G₀W₀@r²SCAN run on lanthanum magnesium titanate (space group P21/c), start: r²SCAN finished: direct QP gap minus fundamental QP gap (G_0W_0 from r2SCAN) = 0.00 eV
G₀W₀@r²SCAN run on LaMoN3 (space group R3c) finished: direct QP gap minus fundamental QP gap (G_0W_0 from r2SCAN) = 0.38 eV